- In2Ga4TeS3Se2 (Cm): optB88-vdW (remark: doubtful: it includes the strain energy of another functional's geometry) mixing energy relative to InGa2Te2Se and InGa2S2Se in the Cm structure 8.321 meV/atom
- Rb2SnSb2 (rubidium tin antimonide) (#72), neutral point defect v(Rb), 30 atoms/cell: HSE06 hybrid DFT calculated maximum bandgap in the neighbourhood of the Fermi energy 1.020 eV, calculated energy gap between occupied and unoccupied states 0.087 eV, total magnetization of the cell 1 μ_B, maximum local spin moment 0.224 μ_B
- CaMo2Ge2C (P4/mmm), neutral Mo vacancy, 24-atom cell: r2SCAN meta-GGA largest displacement magnitude among host-lattice atoms 0.108 Å
- Sr4SiGe3 (#25), point defect Ga(Ge) (site 1 of 3), 1 in every 12 substituted: DFT (PBEsol) substitution energy E_sub 0.31 eV
- YSc2Ni3 intermetallic (#123), (110) surface, d_slab = 6.8 Å: optPBE-vdW workfunction 3.57 eV
- Co3In2O8 (C2/m): r2SCAN meta-GGA formation enthalpy -1.48 eV atom⁻¹
- ThPdPb intermetallic (#216), point defect Pt(Pd), 1 in every 8 substituted: HSE06 hybrid DFT (remark: doubtful: it includes the strain energy of another functional's geometry) substitution energy E_sub -0.55 eV
- LaAg2Si2 (lanthanum silver silicide) (#139): DFT (PBEsol) average DOS within approximately ±0.2 eV of the Fermi level 0.258 states/eV per atom
- CmCl3 (10-10) (#176), d_slab = 19.1 Å: BEEF-vdW (remark: doubtful: it includes the strain energy of another functional's geometry) specific surface energy 0.14 J/m²
- Sr2ZnSb2 (strontium zinc antimonide) (#36), (100) surface, d_slab = 4.6 Å: PET-MAD-S 1.6 (machine-learned potential) specific surface energy 0.67 J/m²
- Ag7Cu (P4/mmm), (110) surface, 10.1 Å film: r2SCAN meta-GGA average DOS within approximately ±0.2 eV of the Fermi level 0.258 states/eV per atom
- Ca3AsP2 (P-62m), Ga substituting for As, 1 in 6: r2SCAN meta-GGA total magnetization of the cell 2 μ_B, maximum local spin moment 0.307 μ_B
- Y2IrIn intermetallic (#123): r2SCAN-L average DOS within approximately ±0.4 eV of the Fermi level 0.558 states/eV per atom
- AcZn2VN4 (actinium zinc vanadium nitride) (#121), (100) surface, d_slab = 5.3 Å: DFT (PBEsol) conduction band minimum below the vacuum level 4.27 eV
- Cd2Ca4AsPSb2 (#8): DFT (PBEsol) volume 26.5 Å³/atom
- Be2HgZn3S6 (C2), (100) surface, 16.7 Å film: MS1 conduction band minimum below the vacuum level 3.53 eV